DFT results

DFT-HSE06 gives Sr2FeAmO6 (Fm-3m) a magnitude of the largest Am magnetic moment within atomic spheres of 4.15 μB and a magnitude of the largest Fe magnetic moment within atomic spheres of 3.92 μB. DFT-HSE06 gives K2ZnCoF6 (P4/mmm) a magnitude of the largest Co magnetic moment within atomic spheres of 2.64 μB. DFT-HSE06 gives Bi5MnFe4O15 (P1) a magnitude of the largest Fe magnetic moment within atomic spheres of 3.96 μB, a magnitude of the largest Mn magnetic moment within atomic spheres of 3.26 μB and a magnitude of the largest O magnetic moment within atomic spheres of 0.11 μB. DFT-HSE06 predicts that alluaudite-type NaMnFe2(PO4)3 has a magnitude of the largest Mn magnetic moment within atomic spheres of 4.29 μB, a magnitude of the largest Fe magnetic moment within atomic spheres of 4.00 μB and a magnitude of the largest O magnetic moment within atomic spheres of 0.11 μB. DFT-HSE06 gives Sr3ScAl2O8 (C2/c) a magnitude of the largest O magnetic moment within atomic spheres of 0.41 μB. DFT-HSE06 predicts that KCe2Se4 (Imma) has a magnitude of the largest Ce magnetic moment within atomic spheres of 0.99 μB. DFT-HSE06 predicts that Sr3Co2TaO9 (C2) has a magnitude of the largest Co magnetic moment within atomic spheres of 2.73 μB and a magnitude of the largest O magnetic moment within atomic spheres of 0.22 μB. DFT-HSE06 predicts that Sr2CuGe2O7 (P-421m) has a magnitude of the largest Cu magnetic moment within atomic spheres of 0.77 μB. DFT-HSE06 gives Ni3VO4(AsO4) (C2/m) a magnitude of the largest Ni magnetic moment within atomic spheres of 1.71 μB. DFT-HSE06 predicts that Cr3Ta8O24 (Imm2) has a magnitude of the largest Cr magnetic moment within atomic spheres of 2.63 μB and a magnitude of the largest Ta magnetic moment within atomic spheres of 0.13 μB. DFT-HSE06 gives Pd9Cu2Te (P4/mmm) a magnitude of the largest Pd magnetic moment within atomic spheres of 0.38 μB. DFT-HSE06 gives Ce3Y2ThN6 (C2/m) a magnitude of the largest Ce magnetic moment within atomic spheres of 0.89 μB.